At the r2SCAN+rVV10 level, free-standing 2H-WSe2 monolayer with an adsorbed Ru atom (remark: the same atoms are lower as another defect; not checked against measurements) shows a binding energy of the free neutral atom to the sheet (positive if bound) of 2.18 eV.
According to r2SCAN+rVV10, an interstitial sulfur atom inside an isolated MoS2 monolayer (2H polytype) with both in-plane lattice constants expanded by 2% (remark: the same atoms are lower as another defect; not checked against measurements) has a binding energy of the free neutral atom to the sheet (positive if bound) of -2.25 eV.